We ran rVV10 on a sheet of InGa5Se2S4 [Cm] (1 layer) (remark: doubtful) and found that its hole mass (harmonic mean over directions) is 2.580 m_e. When a 2D sheet of F8 Ge2 Zr1 [No. 12] (3 ML) is calculated with rVV10, the hole mass (harmonic mean over directions) is 1.674 m_e. When Cd1 Pb4 S2 Se3 [No. 8] is calculated with r2SCAN meta-GGA, the hole mass (harmonic mean over directions) is 0.235 m_e. When Gd2ZrO5 [Cmcm] is calculated with r2SCAN meta-GGA, the hole mass (harmonic mean over directions) is 1.610 m_e and the largest spin moment on one atom is 6.749 μB. We ran r2SCAN+rVV10 on ZnSnSCl2 [Cmcm] and found that its hole mass (harmonic mean over directions) is 1.764 m_e. We ran GGA-PBEsol on Br4 Cl1 Cs2 In1 [No. 107] (remark: doubtful) and found that its hole mass (harmonic mean over directions) is 1.397 m_e. We ran r2SCAN+rVV10 on ordered Sn$_{0.5}$Ge$_{0.5}$Se$_{0.625}$Te$_{0.375}$ [No. 6] and found that its hole mass (harmonic mean over directions) is 0.347 m_e. We ran GLLB-SC on S4 Sn1 Tl2 Zn1 [No. 5] and found that its hole mass (harmonic mean over directions) is 0.796 m_e. When Mg1 O7 P2 Sr1 [No. 5] is calculated with r2SCAN meta-GGA (remark: doubtful), the hole mass (harmonic mean over directions) is 3.356 m_e. We ran HSE06 hybrid DFT on Cl1 Ge1 I3 Rb2 [No. 71] and found that its hole mass (harmonic mean over directions) is 0.167 m_e. We ran r2SCAN+D3(BJ) on a sheet of InSbO3 [R-3] (1 layer) and found that its hole mass (harmonic mean over directions) is 1.925 m_e. We ran DFT-LDA on Cu2 Li2 S4 Ti1 [No. 121] and found that its hole mass (harmonic mean over directions) is 0.875 m_e.